Simulation summary

| Crystal | Space group | Method | Result |
|---|---|---|---|
| ordered Hf₀.₅Ti₀.₅Ir₃ | Fm3̄m, #225 | hybrid DFT (HSE06) | electronic density of states near the Fermi level (within about 0.4 eV) 0.532 states/eV per atom; G_VRH 202.8 GPa; Young's modulus (Voigt–Reuss–Hill average) 502.4 GPa; maximum phonon frequency at Γ (simulation cell) 222.8 cm^-1; energy of mixing ΔE_mix (reference states: TiIr₃ and HfIr₃, both in space group Pm3̄m) 19.41 meV atom⁻¹; ν_H 0.238 |
| PtNi5 | P2/m | optB86b-vdW | electronic density of states near the Fermi level (within about 0.4 eV) 1.566 states/eV per atom; degree of spin polarisation around E_F -52.57 %; max. atomic spin moment m_s 0.649 μB |
| MgCd₂InPd₆Si₂ | R3m, #160 | mBEEF | electronic density of states near the Fermi level (within about 0.4 eV) 0.341 states/eV per atom |
| AlB2-type ScB2 | P6/mmm | LDA (VWN) | electronic density of states near the Fermi level (within about 0.4 eV) 0.305 states/eV per atom |